Computed values

Phosphorus at the nitrogen position (PN) in β-silicon nitride (Wyckoff position 6h, coordinated by 3 Si at 1.74 Å on average) was studied in DD-RSH-CAM (remark: this charge state isn't settled), where its closest phosphorus–silicon distance, charge state -4 equals 2.14 angstrom and its displacement of P from the lattice site in charge state -4 equals 1.97 angstrom.
Within DD-RSH-CAM, an interstitial phosphorus atom (P(i)) in zinc-blende GeSi is found to have a closest phosphorus–silicon distance, charge state 0 of 2.19 angstrom and a closest phosphorus–silicon distance, charge state -1 of 2.12 angstrom.
Within r²SCAN, phosphorus at the oxygen position (PO) in hafnon (hafnium orthosilicate) is found to have a closest phosphorus–silicon distance, charge state 0 of 2.05 angstrom, a displacement of P from the lattice site in charge state 0 of 0.14 angstrom, a closest phosphorus–silicon distance, charge state -1 of 1.99 angstrom and a displacement of P from the lattice site in charge state -1 of 0.47 angstrom.